[DFT (r2SCAN)] intermetallic Hf3Ru4Sn in Pmmm: plasma frequency ωp = 1.52 eV, √⟨v_F²⟩ = 5.20 ×10⁵ m/s, ρλ = 117 ×10⁻¹⁶ Ω m², minimum plasma frequency = 1.27 eV, ħω_p (max) = 1.93 eV, resistivity–mean free path product along the best axis = 75.8 ×10⁻¹⁶ Ω m²
[DFT (r2SCAN)] intermetallic Sr2Pt4CuAl3 in P-4m2: plasma frequency ωp = 4.59 eV, √⟨v_F²⟩ = 6.29 ×10⁵ m/s, ρλ = 15.1 ×10⁻¹⁶ Ω m², minimum plasma frequency = 3.24 eV, ħω_p (max) = 5.14 eV, resistivity–mean free path product along the best axis = 12.1 ×10⁻¹⁶ Ω m²
[DFT (r2SCAN)] ScZrPSe in R3m: plasma frequency ωp = 2.16 eV, √⟨v_F²⟩ = 3.67 ×10⁵ m/s, ρλ = 43.1 ×10⁻¹⁶ Ω m², minimum plasma frequency = 1.43 eV, ħω_p (max) = 2.45 eV, resistivity–mean free path product along the best axis = 34.5 ×10⁻¹⁶ Ω m²
[DFT (r2SCAN)] intermetallic LiTb5Sn3 in P63/mcm: plasma frequency ωp = 2.49 eV, √⟨v_F²⟩ = 3.35 ×10⁵ m/s, ρλ = 28.6 ×10⁻¹⁶ Ω m², minimum plasma frequency = 1.68 eV, ħω_p (max) = 3.60 eV, resistivity–mean free path product along the best axis = 14.4 ×10⁻¹⁶ Ω m²